compound, space group, system, method, remark, result
Cu2GeSe2Te (100) surface, Imm2, 8.1 Å thin film, PBEsol, -, average DOS within approximately ±0.2 eV of the Fermi level 0.186 states/eV per atom
KScSe2, R-3m, "(11-20) surface, 3.9 Å film", HISS, doubtful: it includes the strain energy of another functional's geometry, surface energy 0.36 J m⁻²
Zr6PtPd (100) surface, I4/mmm, 9.3 Å thin film, MACE-MPA-0 (machine-learned potential), -, surface energy 1.45 J m⁻²
LaIr2SnSb, P4/nmm, -, PBEsol, -, average DOS within approximately ±0.2 eV of the Fermi level 0.604 states/eV per atom; Hill shear modulus 44.05 GPa; VRH-averaged elastic modulus E 120.0 GPa; stiffness matrix element C11 190.7 GPa; stiffness matrix element C12 99.39 GPa; stiffness matrix element C13 129.8 GPa
SiC, C2, -, r2SCAN, -, a-axis lattice constant 4.276 Å; unit-cell edge length b 14.02 Å; lattice parameter c 2.948 Å
SrGeTeO6, P312, -, LDA, -, theoretical bandgap 3.20 eV
La3Ni7Cu2, C2/m, "Ag_{Ni} (6-fold site), 1/21 substitution", r2SCAN+rVV10, doubtful: it includes the strain energy of another functional's geometry, ΔE_sub 0.64 eV
Au8In2Ge, Immm, "(001) surface, 11.8 Å film", PBEsol, -, surface energy 1.02 J m⁻²
RhPt4, -, "(110) slab, approx. thickness: 9 Å, orientation: {210} (parent cubic basis), substitution: Co for outermost Pt", HLE17, doubtful, work function 5.18 eV
V3CoGaSe8, R3m, "Vac_{Se}⁰ (next to 1 Ga and 3 V), periodic cell with 26 atoms", PBEsol, -, average nearest-neighbor outward relaxation at the defect site -0.170 Å; largest host-atom relaxation distance 0.807 Å
NiCdF6, R-3, "Ag_{Cd}, 1/4 substitution", HSE06, -, theoretical electronic gap between occupied and empty levels 1.272 eV; total magnetic moment per cell 1 μ_B; maximum spin magnetic moment on a single atom 0.704 μ_B
CaFeRuSiP, Imm2, -, PBEsol, -, average DOS within approximately ±0.4 eV of the Fermi level 0.660 states/eV per atom; ΔE_mix vs. I4mm CaFe2SiP and I4mm CaRu2SiP 27.51 meV/atom